Within rev-vdW-DF2, the reaction O2* → 2 O* on Ru(10-15) precovered with 1.2 dmpd per nm² (1.69 nm² cell, dmpd: 2,4-dimethylpentadienyl) (remark: this method missed its lab check on clean surfaces' barriers; the clean surface's value is doubtful; the clean surface's cell may differ in width) is found to have an energy of the transition state less that on the clean surface, both relative to the gas of -0.05 eV.